First-principles data

AgZnPO4 in I-4, Sn substituting for P, 1 in 5 by r2SCAN+rVV10 -> net μ_spin per cell 1 Bohr magnetons, largest local magnetic moment (spin contribution) 0.129 Bohr magnetons
zirconium gold carbide Zr2AuC in Cmcm, #63, (100) surface plane, thickness t = 4.9 Å by AM05 (remark: doubtful: it includes the strain energy of another functional's geometry) -> E_surf 2.49 J/m2